Calculated properties

gaseous ZnEt2(NH3), name: amminediethylzinc by G0W0@ωB97X-D3(BJ)//ωB97X-D3(BJ) (remark: not checked against measurements) → ionization energy of occupied level 2, counted from the highest, degenerate levels grouped 9.3 eV, ionization energy of occupied level 3, counted from the highest, degenerate levels grouped 11.7 eV, ionization energy of occupied level 4, counted from the highest, degenerate levels grouped 11.8 eV, ionization energy of occupied level 5, counted from the highest, degenerate levels grouped 12.0 eV, ionization energy of occupied level 6, counted from the highest, degenerate levels grouped 12.3 eV, ionization energy of occupied level 7, counted from the highest, degenerate levels grouped 12.5 eV
gaseous Al(hfac), name: (hexafluoroacetylacetonato)aluminium by G0W0@ωB97X-D3(BJ)//ωB97X-D3(BJ) (remark: not checked against measurements) → ionization energy of occupied level 2, counted from the highest, degenerate levels grouped 10.7 eV, ionization energy of occupied level 3, counted from the highest, degenerate levels grouped 11.8 eV, ionization energy of occupied level 4, counted from the highest, degenerate levels grouped 13.4 eV, ionization energy of occupied level 5, counted from the highest, degenerate levels grouped 14.7 eV, ionization energy of occupied level 6, counted from the highest, degenerate levels grouped 15.5 eV, ionization energy of occupied level 7, counted from the highest, degenerate levels grouped 15.9 eV
gaseous PbH2, name: lead dihydride by G0W0@ωB97X-D3(BJ)//ωB97X-D3(BJ) (remark: not checked against measurements) → ionization energy of occupied level 2, counted from the highest, degenerate levels grouped 10.4 eV, ionization energy of occupied level 3, counted from the highest, degenerate levels grouped 16.6 eV
gaseous AlBr, name: aluminium monobromide by G0W0@ωB97X-D3(BJ)//ωB97X-D3(BJ) (remark: not checked against measurements) → ionization energy of occupied level 2, counted from the highest, degenerate levels grouped 10.9 eV, ionization energy of occupied level 3, counted from the highest, degenerate levels grouped 13.4 eV, ionization energy of occupied level 4, counted from the highest, degenerate levels grouped 23.6 eV
gaseous TeMeBr, name: bromo(methyl)tellurium by G0W0@ωB97X-D3(BJ)//ωB97X-D3(BJ) (remark: not checked against measurements) → ionization energy of occupied level 2, counted from the highest, degenerate levels grouped 10.4 eV, ionization energy of occupied level 3, counted from the highest, degenerate levels grouped 11.2 eV, ionization energy of occupied level 4, counted from the highest, degenerate levels grouped 11.7 eV, ionization energy of occupied level 5, counted from the highest, degenerate levels grouped 12.5 eV, ionization energy of occupied level 6, counted from the highest, degenerate levels grouped 15.1 eV, ionization energy of occupied level 7, counted from the highest, degenerate levels grouped 18.9 eV
gaseous AlMe2(Me-amd), name: (N,N'-dimethylacetamidinato)dimethylaluminium by G0W0@ωB97X-D3(BJ)//ωB97X-D3(BJ) (remark: not checked against measurements) → ionization energy of occupied level 2, counted from the highest, degenerate levels grouped 9.2 eV, ionization energy of occupied level 3, counted from the highest, degenerate levels grouped 10.0 eV, ionization energy of occupied level 4, counted from the highest, degenerate levels grouped 11.6 eV, ionization energy of occupied level 5, counted from the highest, degenerate levels grouped 12.1 eV, ionization energy of occupied level 6, counted from the highest, degenerate levels grouped 12.5 eV, ionization energy of occupied level 7, counted from the highest, degenerate levels grouped 13.0 eV
gaseous InCl2(OPh), name: dichloro(phenoxo)indium by G0W0@ωB97X-D3(BJ)//ωB97X-D3(BJ) (remark: not checked against measurements) → ionization energy of occupied level 2, counted from the highest, degenerate levels grouped 9.4 eV, ionization energy of occupied level 3, counted from the highest, degenerate levels grouped 11.2 eV, ionization energy of occupied level 4, counted from the highest, degenerate levels grouped 12.0 eV, ionization energy of occupied level 5, counted from the highest, degenerate levels grouped 12.2 eV, ionization energy of occupied level 6, counted from the highest, degenerate levels grouped 12.8 eV, ionization energy of occupied level 7, counted from the highest, degenerate levels grouped 12.9 eV
gaseous TeMe(NHMe), name: methyl(methylamido)tellurium by G0W0@ωB97X-D3(BJ)//ωB97X-D3(BJ) (remark: not checked against measurements) → ionization energy of occupied level 2, counted from the highest, degenerate levels grouped 9.2 eV, ionization energy of occupied level 3, counted from the highest, degenerate levels grouped 10.7 eV, ionization energy of occupied level 4, counted from the highest, degenerate levels grouped 12.5 eV, ionization energy of occupied level 5, counted from the highest, degenerate levels grouped 14.3 eV, ionization energy of occupied level 6, counted from the highest, degenerate levels grouped 14.6 eV, ionization energy of occupied level 7, counted from the highest, degenerate levels grouped 15.2 eV
gaseous Al(MeCp), name: (methylcyclopentadienyl)aluminium by G0W0@ωB97X-D3(BJ)//ωB97X-D3(BJ) (remark: not checked against measurements) → ionization energy of occupied level 2, counted from the highest, degenerate levels grouped 9.0 eV, ionization energy of occupied level 3, counted from the highest, degenerate levels grouped 9.2 eV, ionization energy of occupied level 4, counted from the highest, degenerate levels grouped 12.7 eV, ionization energy of occupied level 5, counted from the highest, degenerate levels grouped 13.1 eV, ionization energy of occupied level 6, counted from the highest, degenerate levels grouped 13.8 eV, ionization energy of occupied level 7, counted from the highest, degenerate levels grouped 14.0 eV
gaseous SrH2, name: strontium dihydride by G0W0@ωB97X-D3(BJ)//ωB97X-D3(BJ) (remark: not checked against measurements) → ionization energy of occupied level 2, counted from the highest, degenerate levels grouped 8.5 eV
gaseous TeO(OH)2, name: dihydroxooxotellurium by G0W0@ωB97X-D3(BJ)//ωB97X-D3(BJ) (remark: not checked against measurements) → ionization energy of occupied level 2, counted from the highest, degenerate levels grouped 10.9 eV, ionization energy of occupied level 3, counted from the highest, degenerate levels grouped 12.2 eV, ionization energy of occupied level 4, counted from the highest, degenerate levels grouped 12.5 eV, ionization energy of occupied level 5, counted from the highest, degenerate levels grouped 12.8 eV, ionization energy of occupied level 6, counted from the highest, degenerate levels grouped 14.4 eV, ionization energy of occupied level 7, counted from the highest, degenerate levels grouped 14.5 eV
gaseous GaCl2(dmp), name: dichloro(3-dimethylaminopropyl)gallium by G0W0@ωB97X-D3(BJ)//ωB97X-D3(BJ) (remark: not checked against measurements) → ionization energy of occupied level 2, counted from the highest, degenerate levels grouped 10.6 eV, ionization energy of occupied level 3, counted from the highest, degenerate levels grouped 10.8 eV, ionization energy of occupied level 4, counted from the highest, degenerate levels grouped 10.8 eV, ionization energy of occupied level 5, counted from the highest, degenerate levels grouped 11.4 eV, ionization energy of occupied level 6, counted from the highest, degenerate levels grouped 11.7 eV, ionization energy of occupied level 7, counted from the highest, degenerate levels grouped 12.6 eV
gaseous Al(EtCp), name: (ethylcyclopentadienyl)aluminium by G0W0@ωB97X-D3(BJ)//ωB97X-D3(BJ) (remark: not checked against measurements) → ionization energy of occupied level 2, counted from the highest, degenerate levels grouped 9.0 eV, ionization energy of occupied level 3, counted from the highest, degenerate levels grouped 9.2 eV, ionization energy of occupied level 4, counted from the highest, degenerate levels grouped 12.4 eV, ionization energy of occupied level 5, counted from the highest, degenerate levels grouped 12.9 eV, ionization energy of occupied level 6, counted from the highest, degenerate levels grouped 13.4 eV, ionization energy of occupied level 7, counted from the highest, degenerate levels grouped 13.9 eV
gaseous Pb(OH)4, name: tetrahydroxolead by G0W0@ωB97X-D3(BJ)//ωB97X-D3(BJ) (remark: not checked against measurements) → ionization energy of occupied level 2, counted from the highest, degenerate levels grouped 12.0 eV, ionization energy of occupied level 3, counted from the highest, degenerate levels grouped 12.9 eV, ionization energy of occupied level 4, counted from the highest, degenerate levels grouped 14.6 eV, ionization energy of occupied level 5, counted from the highest, degenerate levels grouped 16.6 eV, ionization energy of occupied level 6, counted from the highest, degenerate levels grouped 18.9 eV, ionization energy of occupied level 7, counted from the highest, degenerate levels grouped 30.5 eV